Simulation summary

CdHgZnSe3 in Cm, monoclinic, (010) surface, 10.5 Å slab by SCAN+rVV10 => electron affinity (EA) 4.53 eV
YTaO4 in I41md, tetragonal, (110) surface, 9.8 Å slab by PBEsol => electron affinity (EA) 3.41 eV
MgZrTiO5 in C2/m, monoclinic, (001) surface, 10.2 Å slab by WC => electron affinity (EA) 3.76 eV
CaIrO3-type NaCoF3, (110) surface, 5.7 Å slab by PBEsol => electron affinity (EA) 3.91 eV
Zn5S4Se in I-4m2, tetragonal, (100) surface, 7.7 Å slab by PBEsol => electron affinity (EA) 3.63 eV
SrHOBr in C2/m, monoclinic, (010) surface, 6.4 Å slab by HSE06 => electron affinity (EA) 1.45 eV
ThOI2 in R3m, rhombohedral, 2D sheet, 4-layer by HSE06+D3(BJ) => electron affinity (EA) 3.92 eV
Ge6TeSe5 in Cm, (010) surface, 11.9 Å film by rev-vdW-DF2 => electron affinity (EA) 4.30 eV